| Formula | Case | Method | Remark | Energy relative to AcBbA BaAcB stacking [meV per unit cell] | d_int (distance between the layers' facing atomic planes) [angstrom] |
|---|---|---|---|---|---|
| bilayer of α-In2Se3-type Ga2S3 (fourfold side down) on α-In2Se3-type Ga2S3 (fourfold side up) midway between AcBbA BaAcB and AcBbA CbBaC stacking | stacking sequence read from the bottom up, capital letters denote anions | rev-vdW-DF2 | not checked against measurements; sensitive to the choice of valence shells | 12.81 | 3.250 |
| bilayer of α-In2Se3 (fourfold side down) on α-In2Se3 (fourfold side up) in AcBbA CbBaC stacking | stacking sequence read from the bottom up, capital letters denote anions | rev-vdW-DF2 | not checked against measurements; sensitive to the choice of valence shells | -10.55 | 2.955 |
| bilayer of α-In2Se3-type Ga2Se3 (fourfold side down) on α-In2Se3-type Ga2Se3 (fourfold side up) with its upper layer shifted 7/12 of the cell's long diagonal from AcBbA AcCbA stacking | sites lettered from the bottom, anions in capitals, AcBbA BaAcB is at 1/3 | r²SCAN+rVV10 | not checked against measurements | 7.83 | 3.357 |